Simulation summary

Cu in Fm-3m, F_Cu–P_Cu defect pair, 108-site supercell, 3.93 Å apart, on lattice sites 4.37 Å apart, sharing 2 host neighbours by PBEsol on rescaled r2SCAN geometries (remark: the same calculation in r2SCAN missed its lab check on indium's pairs in Cu and Ag) -> binding energy of the complex (positive if association is favoured) -0.013 eV